DFT results

According to r2SCAN, the Pd4PbSb3(10-12) surface in P-6m2, no. 187 has an E_surf of 0.76 J m⁻².
At the r²SCAN+D4 level, Ga2Se3 in P21/m, no. 11 shows a volumetric mass density of 4.64 g cm⁻³ and an E_compound − E_competing phases of 44 meV atom⁻¹.
According to RPBE, RuIr2Te6 in C2/m, no. 12 has a ΔE_OOH* (RPBE) of 3.67 eV.
At the r2SCAN level, Ti2Zn3 in P4/m shows a total magnetic moment per atom of 0.00 μB/atom.